compound & method & energy relative to the starting structure [eV] \\
\hline
HfO2: polar orthorhombic HfO2 with 1 N, 1 Ti and 1 H added, and 1 Hf and 2 O removed, in charge state +2, structure a2933d & DFT (r2SCAN) & -0.59 \\
Si: the Si(001) surface with 4 N and 2 H added, structure c7678a & DFT (r2SCAN) & -6.11 \\
SiC: 4H-SiC with 2 Cl and 1 H added, in charge state +2, structure 98c7db & PBEsol & -1.09 \\
SiO2: α-quartz with 1 B and 2 N added, and 1 O and 1 Si removed, structure a9fe6a & DFT (r2SCAN) & -2.62 \\